First-principles data

- a-Al2O3 with a surface OH coverage of 7.2 per nm², reaction O-H* + MoCl5 → O-MoCl4* + HCl at a full inhibitor layer of bis(dimethylamino)dimethylsilane (bound by SiMe2(NMe2)2 + H* → SiC4H12N* + C2H7N; 1.8 per nm²), 1.11 nm² cell, gas at 10 Pa: transition-state theory on HSE06-D3(BJ)//r²SCAN+rVV10 (remark: not checked against measurements; from a constrained structure, not a true saddle; its electronic state is in doubt; one patch of a glass that a learned potential made; the slab has a lower form; the top may be a constrained point on the way into the layer; with estimated vibrations) lg(r_net / s⁻¹) per site, competing pathways excluded, T = 250 °C 2.6, lg(r_net / s⁻¹) per site, competing pathways excluded, T = 400 °C 1.9, lg(r_net / s⁻¹) per site, competing pathways excluded, T = 550 °C 1.5
- TiN (100), bare, reaction [C4H9S]* + TiCl4 → Cl* + [C4H9S]TiCl3 at a full inhibitor layer of butanethiol (bound by BuSH → C4H9S* + ½ H2; 5.6 per nm²), less one molecule per cell,, 1.78 nm² cell, gas at 10 Pa: transition-state theory on optB88-vdW//r²SCAN+rVV10 (remark: not checked against measurements; from a constrained structure, not a true saddle; its electronic state is in doubt; the reference layer relaxed to a lower form; with estimated vibrations) lg(r_net / s⁻¹) per site, competing pathways excluded, T = 150 °C -8.9, lg(r_net / s⁻¹) per site, competing pathways excluded, T = 250 °C -7.4, lg(r_net / s⁻¹) per site, competing pathways excluded, T = 350 °C -6.4
- a-HfO2 with a surface OH coverage of 6.7 per nm², reaction O-H* + HfCl4 → O-HfCl3* + HCl at a full inhibitor layer of CF3COOH (bound by CF3COOH + OH* → C2O2F3* + H2O; 4.2 per nm²), less one molecule per cell,, 1.19 nm² cell, gas at 10 Pa: transition-state theory on rev-vdW-DF2//r²SCAN+rVV10 (remark: not checked against measurements; from a constrained structure, not a true saddle; one patch of a glass that a learned potential made; the products lie above the transition state; with estimated vibrations) lg(r_net / s⁻¹) per site, competing pathways excluded, T = 150 °C -4.5, lg(r_net / s⁻¹) per site, competing pathways excluded, T = 250 °C -3.3, lg(r_net / s⁻¹) per site, competing pathways excluded, T = 350 °C -2.5
- pristine Cu(111), reaction Ru(EtCp)2 → Ru(EtCp)* + EtCp* (Ru(EtCp)2 = bis(ethylcyclopentadienyl)ruthenium) at a full inhibitor layer of butylphosphonic acid (bound by BuPO3H2 → PC4H10O3* + ½ H2; 5.4 per nm²), 1.48 nm² cell, gas at 10 Pa: transition-state theory on r²SCAN+rVV10 (remark: not checked against measurements; a surface atom is drawn up, over an unknown barrier; from a constrained structure, not a true saddle; the final products' energy is unknown; with estimated vibrations) lg(r_net / s⁻¹) per site, competing pathways excluded, T = 150 °C -50.9, lg(r_net / s⁻¹) per site, competing pathways excluded, T = 250 °C -41.3, lg(r_net / s⁻¹) per site, competing pathways excluded, T = 350 °C -34.7
- pristine Ru(0001), reaction HBpin → B(pin)* + H* (HBpin = pinacolborane), 1.01 nm² cell, gas at 10 Pa: transition-state theory on optB88-vdW//r²SCAN+rVV10 (remark: r2SCAN+rVV10 missed its lab check on sticking probabilities; a higher saddle may lie on the way; assumes that the H is carried off) lg(r_net / s⁻¹) per site, competing pathways excluded, T = 150 °C 4.4, lg(r_net / s⁻¹) per site, competing pathways excluded, T = 250 °C 4.3, lg(r_net / s⁻¹) per site, competing pathways excluded, T = 350 °C 4.3, lg(r_net / s⁻¹) per site, competing pathways excluded, T = 450 °C 4.2
- bare Mo(110), reaction MoCl5 → MoCl4* + Cl* at a full inhibitor layer of acetylacetone (enol) (bound by Hacac → C5H7O2* + ½ H2; 3.3 per nm²), less one molecule per cell,, 1.54 nm² cell, gas at 10 Pa: transition-state theory on rev-vdW-DF2//r²SCAN+rVV10 (remark: not checked against measurements; an unconfirmed saddle; the product can fall back, so it assumes a further step that takes 1 s; with estimated vibrations) lg(r_net / s⁻¹) per site, competing pathways excluded, T = 250 °C -3.2, lg(r_net / s⁻¹) per site, competing pathways excluded, T = 400 °C -2.5, lg(r_net / s⁻¹) per site, competing pathways excluded, T = 550 °C -2.1
- amorphous Si3N4, surface groups: 4.3 NH2/nm² + 4.3 NH/nm², reaction [CH3O3S]* + MoCl5 → Cl* + [CH3O3S]MoCl4 at a full inhibitor layer of methanesulfonic acid (bound by MeSO3H + NH2* → CH3SO3* + NH3; 3.4 per nm²), 1.16 nm² cell, gas at 10 Pa: transition-state theory on optB88-vdW//r²SCAN+rVV10 (remark: not checked against measurements; its edge-sharing tetrahedra may be unusually reactive; one patch of a glass that a learned potential made; the slab has a lower form; with estimated vibrations) lg(r_net / s⁻¹) per site, competing pathways excluded, T = 250 °C -14.7, lg(r_net / s⁻¹) per site, competing pathways excluded, T = 400 °C -11.9, lg(r_net / s⁻¹) per site, competing pathways excluded, T = 550 °C -10.1
- bare W(110), reaction Mo(NtBu)2(NMe2)2 → Mo(NtBu)2(NMe2)* + NMe2* (Mo(NtBu)2(NMe2)2 = bis(tert-butylimido)bis(dimethylamido)molybdenum) at a full inhibitor layer of butanethiol (bound by BuSH → C4H9* + S* + ½ H2; 2.7 per nm²), 1.48 nm² cell, gas at 10 Pa: transition-state theory on rev-vdW-DF2//r²SCAN+rVV10 (remark: not checked against measurements; an unconfirmed saddle; the inhibitors move aside, over an unknown barrier; the product can fall back, so it assumes a further step that takes 1 s; with estimated vibrations) lg(r_net / s⁻¹) per site, competing pathways excluded, T = 150 °C -21.7, lg(r_net / s⁻¹) per site, competing pathways excluded, T = 250 °C -21.3, lg(r_net / s⁻¹) per site, competing pathways excluded, T = 350 °C -21.0